First-principles data

Task: estimate the r²SCAN result for Au substituting for Ag (13-fold site) in AgCu2 (C2/m) (1 in 12) (remark: doubtful: it relaxed to a cell whose proportions differ from the given one's by over 8%).
Answer: substitution energy -0.39 eV

Task: estimate the HSE result for the Sb$_{\mathrm{Se}}$ defect (site 2 of 2) in W$_3$Se$_2$Te$_4$ (P3m1) (1 out of 8) (remark: doubtful: it includes the strain energy of another functional's geometry).
Answer: substitution energy 2.03 eV

Q: What does SevenNet-l3i5+D3(BJ) (machine-learned potential) give for the P$_{\mathrm{O}}$ defect (3-fold site) in SnPbLa$_2$O$_6$ (R3) (1 out of 24)?
A: The substitution energy is 3.94 eV.

Q: What does HSE give for Hf substituting for Zr in ZrTiIr (C2/m) (1 in 12) (remark: doubtful: it includes the strain energy of another functional's geometry)?
A: The substitution energy is 0.00 eV.

Task: estimate the GGA-PBEsol result for Co substituting for Fe in FeIrO4 (I41md) (1 in 4).
Answer: substitution energy 0.76 eV

Q: What does r²SCAN give for the Pb$_{\mathrm{Al}}$ defect in AlIn$_2$BP$_4$ (Amm2) (1 out of 4) (remark: doubtful)?
A: The substitution energy is 2.54 eV.

Q: What does PET-OMat-S (machine-learned potential) give for the W$_{\mathrm{Mo}}$ defect in Fe$_2$MoV$_5$ (I4/mmm) (1 out of 4)?
A: The substitution energy is 0.17 eV.

Task: estimate the PBEsol+D3(BJ) result for the In$_{\mathrm{Hg}}$ defect in HgSe (P4$_2$/mnm) (1 out of 16) (remark: doubtful: it includes the strain energy of another functional's geometry).
Answer: substitution energy -0.15 eV

Q: What does GGA-PBEsol give for Ga substituting for Zn in Ba2Zn2AsSbF2 (P4mm) (1 in 8) (remark: doubtful)?
A: The substitution energy is 0.20 eV.

Q: What does GGA-PBEsol give for the Te$_{\mathrm{Cu}}$ defect in infinite-layer CuCaO$_2$ (1 out of 8)?
A: The substitution energy is 0.58 eV.

Q: What does HSE give for the Ta$_{\mathrm{Nb}}$ defect in Al$_4$Nb$_2$Y (I4/mmm) (1 out of 8)?
A: The substitution energy is 0.17 eV.

Task: estimate the r2SCAN+D3(BJ)+SOC result for the Se$_{\mathrm{S}}$ defect (6-fold site) in ZrSc$_6$S$_8$ (Fm$\bar{3}$m) (1 out of 32) (remark: doubtful).
Answer: substitution energy 0.88 eV

Q: What does r²SCAN give for the As$_{\mathrm{Sb}}$ defect (site 1 of 2) in Y$_8$Sb$_3$Te$_4$ (C2/m) (1 out of 6)?
A: The substitution energy is -0.96 eV.

Task: estimate the HSE result for the Bi$_{\mathrm{Zr}}$ defect in a sheet of SnZrHfSe$_6$ (1 out of 4) (remark: doubtful: it includes the strain energy of another functional's geometry).
Answer: substitution energy 4.46 eV

Q: What does r²SCAN give for Te substituting for Sb (next to 1 Al and 3 Ga) in Ga5Al3As6Sb2 (Pm) (1 in 4)?
A: The substitution energy is 0.52 eV.

Task: estimate the DFT-LDA result for the Pb$_{\mathrm{Ga}}$ defect (site 1 of 2) in Al$_2$Ga$_2$InSb$_5$ (Cm) (1 out of 6) (remark: doubtful: it includes the strain energy of another functional's geometry).
Answer: substitution energy 1.04 eV